At the r²SCAN level, a Zn atom (bonded to 5 O; 3.36 Å from the defect) at an O vacancy (charge +2; the missing O was bonded to 4 Zn; nearest metals Zn at 1.9 Å, Zn at 2.0 Å, Zn at 2.3 Å, Zn at 2.4 Å and Ga at 2.9 Å) in gallium zinc oxide (amorphous, 1 Ga per 5 Zn) (remark: not checked against measurements; a learned potential made the glass; without the cell's charged background, about 0.2 eV higher per unit of positive charge; with the core hole its sign may differ) shows an initial-state Zn 1s binding-energy shift (relative to its element's mean in the defect-free film) of 0.06 eV and an initial-state Zn 1s binding-energy shift (relative to the same atom without the defect) of -0.11 eV.
According to RPBE, Br at the coincidence boundary between Mo (001) and TiN (001) (1 solute per 0.79 nm², 8:9 surface unit cell match, twist angle 45°, TiN strain -0.7% and -0.7%) (remark: the same calculation in r2SCAN missed its lab check; an idealized interface, with no sites tried inside the TiN) has a Rice-Wang change in the work of separation per solute atom (negative if embrittling) (solute on the TiN fracture surface) of -2.99 eV.